With DFT-r2SCAN, we obtain for Rb2LiScCl6 [Fm-3m] a formation energy of -2.35 eV per atom.

Calculations on Na2InGaS4 [I-42m] with PET-MAD-S 1.6 (machine-learned potential) yield a formation energy of -1.09 eV per atom.

Calculations on La2AlGe [Amm2] with DFT-HSE06 yield a formation energy of -0.77 eV per atom.

Calculations on TaRuNiAl [F-43m] with rMS-RPBEl yield a formation energy of -0.50 eV per atom.

Calculations on FeNi5 [Cmmm] with MACE-MPA-0 (machine-learned potential) yield a formation energy of -0.06 eV per atom.

With MACE-MPA-0+D3(BJ) (machine-learned potential), we obtain for SrGa4O7 [C2/c] a formation energy of -2.30 eV per atom.

Calculations on Ca3MgC6 [Pm] with DFT-PBEsol yield a formation energy of -0.04 eV per atom.

With MACE-MPA-0 (machine-learned potential), we obtain for Sc2PC [R-3m] a formation energy of -0.90 eV per atom.

Calculations on wurtz-stannite AgCd2GaSe4 [Pmn21] with MACE-MPA-0+D3(BJ) (machine-learned potential) yield a formation energy of -0.51 eV per atom.

Calculations on Y3GaInN5 [Imm2] with r2SCAN+SOC (remark: doubtful: it includes the strain energy of another functional's geometry) yield a formation energy of -1.09 eV per atom.

Calculations on In2TiF6 [C2/m] with PET-MAD-S 1.6 (machine-learned potential) yield a formation energy of -2.92 eV per atom.

With DFT-r2SCAN, we obtain for Sc2TeSeH2 [P-6m2] a formation energy of -1.24 eV per atom.

Calculations on Sn2SiGeSe6 [R3] with vdW-DF3-opt1 yield a formation energy of -0.22 eV per atom.

Calculations on Sc2TiN3 [Immm] with DFT-HSE06 yield a formation energy of -2.00 eV per atom.

With AM05, we obtain for ScTiMn4 [F-43m] (remark: doubtful: it includes the strain energy of another functional's geometry) a formation energy of 0.23 eV per atom.

Calculations on Cd4S2SeTe [P4mm] with DFT-HSE06 (remark: doubtful: it includes the strain energy of another functional's geometry) yield a formation energy of -0.53 eV per atom.